- OH adsorbed on hydroxylated rutile SnO2(110), with 4.7 terminal OH and 4.7 bridging OH per nm², coverage 0.78 per nm², reacted: OH2 (with H from the surface, unbound): HSE06-D3//r2SCAN+rVV10 (remark: not checked against measurements; depends on the slab's thickness; other products may be lower) adsorption energy with surface reaction, referenced to the gas-phase molecule (exothermic negative) -0.37 eV
- rhodium in Fm-3m, in shear on (001) along [100], other stresses relaxed: PBEsol (remark: not checked against measurements) engineering shear strain at peak shear stress 14 %
- pristine Ru(0001), reaction HfCp(NMe2)3 → C11H22HfN3* + H* (by C-H scission; HfCp(NMe2)3 = (cyclopentadienyl)tris(dimethylamido)hafnium) at a full inhibitor layer of benzaldehyde (bound by benzaldehyde → C7H5O* + ½ H2; 2.5 per nm²), less one molecule per cell,, 1.57 nm² cell: optB88-vdW//r2SCAN+rVV10 (remark: not checked against measurements) energy of the adsorbed products relative to the separated reactants -0.81 eV
- gaseous In(O2CH)3, name: tris(formato)indium: ωB97M-V without VV10//ωB97X-D3(BJ) permanent dipole moment 0.00 D
- magnesium oxide in Fm-3m, Mg knock-on, bonded to 6 O, 184-atom cell at 0 K, kicked about 3° off [110], 43° from pointing at a bonded neighbour, on a line that passes 0.1 Å from the Mg atom 3.0 Å ahead, one trajectory after a recoil of 35.7 eV: r2SCAN molecular dynamics ΔE_pot at 3.34 fs (relative to the pristine crystal) 2.17 eV, ΔE_pot at 4.69 fs (relative to the pristine crystal) 4.38 eV, ΔE_pot at 6.76 fs (relative to the pristine crystal) 8.59 eV, ΔE_pot at 10.54 fs (relative to the pristine crystal) 14.98 eV, ΔE_pot at 15.17 fs (relative to the pristine crystal) 18.23 eV, ΔE_pot at 23.27 fs (relative to the pristine crystal) 16.68 eV
- the Rh2Si-terminated MnP-type RhSi(101) / 4 atomic planes of hcp Ru(0001) / Rh2Si-terminated MnP-type RhSi(101) junction, listed from the bottom up, matched at 3:12:3 surface cells, strained by up to 2.8%, close-packed rows parallel, the two leads twinned: PBEsol + Landauer transport (remark: the same calculation in r2SCAN missed its lab check on sharp joins of pure metals; an idealized interface; may not be converged; sensitive to the cell, as the crystal has few channels) area-specific resistance 11.3 fΩ m², electron reflection coefficient R (mean) 68.2 %, ballistic Landauer conductance per unit area 0.06044 ×10¹⁵ S/m²
- substitutional W on the Sc site at the Σ5 (310)[001] symmetric tilt grain boundary in L1₂-ordered Al3Sc, one solute atom per 1.06 nm²: r2SCAN (remark: not checked against measurements) change in Griffith work of interfacial separation per solute atom (Rice-Wang, negative if embrittling), solute at the energetically preferred site on either fracture surface 0.10 eV, Δ(2γ_int), solute at its most stable site on either fracture surface 0.02 J m⁻², E_seg^FS (substitutional in bulk Al3Sc → lowest-energy site on either fracture surface, negative = bound) -0.68 eV
- α-cristobalite SiO2(101) with 4.9 single silanols per nm², C atom (in C10H24N3W; bonded to 3 H and N; one of 2 alike) of the adsorbed product of the step O-H* + W(NtBu)2(NMe2)2 → O-W(NtBu)2(NMe2)* + HNMe2, coverage 0.61 per nm²: PBEsol ΔSCF on r2SCAN+rVV10 geometries (remark: its lab check passed, but had no case like this; the product may have lower forms) C 1s XPS binding energy referred to the vacuum level of the surface before adsorption and calibrated to a single measured peak 291.18 eV
- low-density a-InGaZnO4 (ρ = 5.53 g/cm³), O atom (bonded to 1 In, 2 Ga and 1 Zn at 1.88 to 2.23 Å), defect-free, quenched sample 2: r2SCAN with semicore states (remark: such values missed their lab check; a learned potential made the glass) ¹⁷O QCC (C_Q) 2.92 MHz
- Ir(111), with a quarter layer of O in fcc hollows (2×2), C atom (bonded to O and 2 C) of intact adsorbed acetylacetone (enol), coverage 0.98 per nm²: r2SCAN+rVV10 (remark: a bond of the surface opens) C-O bond distance 1.24 angstrom, minimum C–C bond length 1.49 angstrom, longest C–C bond length 1.50 angstrom, vertical offset Δz from the highest non-H atom of the pre-adsorption surface 1.7 angstrom
- amorphous Si3N4 with 4.3×10¹⁴ cm⁻² NH2 and 4.3×10¹⁴ cm⁻² NH, reaction C2F3O2* + H2O → CF3COOH + OH* at a full inhibitor layer of CF3COOH (bound by CF3COOH + NH2* → C2O2F3* + NH3; 3.4 per nm²), 1.16 nm² cell, gas at 10 Pa: transition-state theory on rev-vdW-DF2//r2SCAN+rVV10 (remark: r2SCAN+rVV10 missed its lab check on layers' densities and losses; a higher saddle may lie on the way; its edge-sharing tetrahedra may be unusually reactive; one patch of a glass that a learned potential made; the slab has a lower form) activation energy of the reaction from the adsorbed state, from the local Arrhenius slope at 250 °C 0.65 eV, lg(k/s⁻¹) for the reaction starting from the adsorbed state, 250 °C 4.5, log10 of the reverse rate constant in s⁻¹ at 250 °C 2.8, log10 of the reactive uptake coefficient at 250 °C -6.3
- diamond cubic Si in Fd-3m, Al on Si's site next to interstitial Fe, charge 0, spin 3/2, about Cs symmetry, nucleus: Si with 4 Si at 2.32 to 2.35 Å, 4.82 Å from the atom with the most spin: HSE06 spin-up minus spin-down electron count in the atom's Voronoi cell 0.019 electrons, Ns↑ − Ns↓ in the atom's PAW sphere 0.003 electrons, integrated p spin density inside the atomic PAW sphere 0.010 electrons
- splitting of CH3N(C)CH2CCH* into co-products CH3N(C)CH2C* and CH* on the (111) face of nickel: RPBE//rev-vdW-DF2 activation energy (Ea) relative to the adsorbed reactant state 1.22 eV
- F on O's site in amorphous In-Ga-Zn oxide (In:Ga:Zn = 2:2:1), at an O site originally bonded to Ga at 1.83 Å, Ga at 1.87 Å, In at 2.19 Å, Fermi level at the conduction band minimum, against ½F2 and ½O2: HISS (remark: a learned potential made the glass; not checked against measurements; one site in one model) E_form, charge state +1 -0.25 eV, E_form, charge state -1 0.47 eV
- an isolated pair of neutral Sn and Xe atoms, lowest electronic state found, head-on collision, by centre-of-mass energy: scalar-relativistic CCSD(T) (remark: not checked against measurements) minimum interatomic separation R_min in a collision at 1 eV 2.575 angstrom, minimum interatomic separation R_min in a collision at 3 eV 2.295 angstrom, minimum interatomic separation R_min in a collision at 10 eV 1.957 angstrom, minimum interatomic separation R_min in a collision at 30 eV 1.636 angstrom, minimum interatomic separation R_min in a collision at 100 eV 1.290 angstrom, minimum interatomic separation R_min in a collision at 300 eV 1.015 angstrom
- hydroxylated monoclinic HfO2(-111), with 2.3 terminal OH and 2.3 bridging OH per nm², Cl atom (bonded to Si, and to Hf of the surface; Cl-Si 2.32 Å, Cl-surface Hf 2.68 Å) of intact adsorbed Si(nPr)Cl3, coverage 0.76 per nm²: r2SCAN ΔSCF on r2SCAN+rVV10 geometries (remark: its lab check passed, but had no case like this; at best metastable, as a reacted form is lower) Cl 2p3/2 XPS binding energy referred to the vacuum level of the surface before adsorption and calibrated to a single measured peak 203.91 eV